WSiC2 in Cm, monoclinic was studied in PBEsol, where its E_form equals 0.3 eV/atom.

Ge4S2SeTe in Pm (+2% biaxial strain in the (001) plane, other dimensions held) was studied in rSCAN, where its hole effective mass (harmonic mean over directions) equals 0.811 m_e.

Within PBE, MgHgZn2Te4 in P-4m2, tetragonal is found to have an a-axis length of 4.500 angstrom, a c lattice constant of 12.82 angstrom, a theoretical density of 5.538 g/cm³, an average distance from each atom to its closest neighbor of 2.730 angstrom, a shortest Zn–neighbor distance in the first coordination shell of 2.693 angstrom and a maximum first-shell bond length around zinc of 2.703 angstrom.

Within PET-OMat-S (machine-learned potential), Mg3Zn2S5 in Immm, orthorhombic is found to have an average volume per atom of 17 Å³/atom.